Simulation summary

With r2SCAN+rVV10, we obtain for Sc-doped polar orthorhombic Hf$_{0.5}$Zr$_{0.5}$O$_{2}$ (Pca2₁) with Sc on 12.5% of cation sites and charge-compensating vacancies on 3.12% of O sites ((111) film at -2% biaxial strain, one quasi-random Hf14Zr14Sc4O62 cell) (remark: the polar phase is strongly distorted) a mean Z* of Sc of 3.92 e, a mean Z* of Hf of 5.19 e, a mean Z* of Zr of 5.31 e and a mean Z* of O of -2.62 e. With r2SCAN+rVV10, we obtain for Pca2₁ HfO$_{2}$ with 3.12% Sc on cation sites and 1.56% H on anion sites (stress-free, one quasi-random Hf31ScO63H cell) a mean Z* of Sc of 3.88 e, a mean Z* of Hf of 5.19 e, a mean Z* of O of -2.60 e and a mean Z* of H of -0.97 e. With r2SCAN+rVV10, we obtain for monoclinic (P21/c) Hf0.5Zr0.5O2 with Sc on 6.25% of the cation sites and compensating vacancies on 1.56% of the O sites (clamped to the polar phase's (001) plane at 0% biaxial strain, in its own lowest orientation, one quasi-random Hf15Zr15Sc2O63 cell) a mean Z* of Sc of 3.89 e, a mean Z* of Hf of 5.14 e, a mean Z* of Zr of 5.23 e and a mean Z* of O of -2.59 e. With r2SCAN+rVV10, we obtain for layer-ordered wurtzite GaN with Sc on 33.3% of cation sites, all in every second (0001) cation layer (stress-free, Ga32Sc16N48 cell) an average Born dynamical charge of Sc transverse to the c axis of 3.11 e, a mean c-axis Born effective charge of Sc of 3.21 e, an average Born dynamical charge of Ga transverse to the c axis of 2.72 e, a mean c-axis Born effective charge of Ga of 2.79 e, an average Born dynamical charge of N transverse to the c axis of -2.85 e and a mean c-axis Born effective charge of N of -2.93 e. Calculations on Sc+Nb co-substituted HfO$_{2}$ with the tetragonal P42/nmc structure (cation-site fractions: 6.25% Sc, 6.25% Nb) (stress-free, one quasi-random Hf28Sc2Nb2O64 cell) with r2SCAN+rVV10 (remark: the tetragonal cell is distorted, and is tetragonal only on average; the cell is held, and may deform if free) yield a mean Z* of Sc of 4.02 e, a mean Z* of Hf of 5.28 e, a mean Z* of Nb of 6.02 e and a mean Z* of O of -2.62 e. With r2SCAN+rVV10, we obtain for Sc-doped polar orthorhombic ZrO$_{2}$ (Pca2₁) with Sc on 6.25% of cation sites and charge-compensating vacancies on 1.56% of O sites ((001) film at -2% biaxial strain, one quasi-random Zr30Sc2O63 cell) a mean Z* of Sc of 3.95 e, a mean Z* of Zr of 5.35 e and a mean Z* of O of -2.68 e. With r2SCAN+rVV10, we obtain for tetragonal (P42/nmc) HfO2 with Sc on 6.25% of the cation sites, compensating vacancies on 1.56% of the O sites and uncompensated vacancies on 1.56% of the O sites (stress-free, one quasi-random Hf30Sc2O62 cell) (remark: the tetragonal cell is distorted, and is tetragonal only on average) a mean Z* of Sc of 3.49 e, a mean Z* of Hf of 5.16 e and a mean Z* of O of -2.61 e. With r2SCAN+rVV10, we obtain for P42/nmc tetragonal HfO$_{2}$, Sc on 12.5% of cation sites, compensating O vacancies on 3.12% of O sites (clamped to the polar phase's (001) plane at -2% biaxial strain, in its own lowest orientation, one quasi-random Hf28Sc4O62 cell) (remark: the tetragonal cell is distorted, and is tetragonal only on average) a mean Z* of Sc of 3.90 e, a mean Z* of Hf of 5.22 e and a mean Z* of O of -2.61 e.